| Formula | Space group | System | Method | Remark | Surface formation energy [J/m^2] |
|---|---|---|---|---|---|
| ZrTa2Si2(100) slab | P4/mbm | 10.3 Å thick layer | SOGGA | doubtful: it includes the strain energy of another functional's geometry | 2.91 |